1. BaIr2Ni (R3m): HSEsol calculated energy gap 0.00 eV
2. orthorhombic Cu2GeSe3 (Imm2): PET-MAD-S 1.6 (machine-learned potential) (remark: without LO-TO splitting) highest Γ-point phonon frequency 263 1/cm
3. ZnSeF (C2): HSE shortest F nearest-neighbour distance 1.928 Å, d<sub>max</sub> from F to its first coordination shell 1.942 Å
4. IrRu<sub>3</sub> (No. 194): r²SCAN cell volume per atom 13.7 Å^3/atom
5. LaCuGa<sub>2</sub>Al (No. 119): GGA-PBEsol minimum optical phonon frequency ω<sub>min</sub> at the Γ point (imaginary modes negative) 67.18 1/cm, basal-plane resistivity due to electron-phonon scattering at room temperature 16.34 μΩ-cm, phonon-limited resistivity along the c axis at room temperature 30.53 μΩ-cm, electron-phonon coupling parameter 0.286, average distance an electron travels between collisions at room temperature 11.52 nm
6. CaBe<sub>2</sub>As<sub>2</sub> (No. 164): GGA-PBEsol VRH shear modulus G 48.70 GPa, modulus of elasticity (Hill average) 120.1 GPa, C11 162.5 GPa, C12 32.34 GPa, C13 34.58 GPa
7. TiSn<sub>3</sub>C<sub>4</sub> (No. 160): GGA-PBEsol Debye temperature from elastic wave velocities 454.5 K
8. arsenopyrite-type FeAsTe: LDA (remark: doubtful: it includes the strain energy of another functional's geometry) heat of formation -0.40 eV atom⁻¹